Calculated properties

crystal  space group  functional  remark  average electron effective mass [m_0]
InAu7O4 (indium gold oxide)  C2/m  DFT-r2SCAN  doubtful  0.38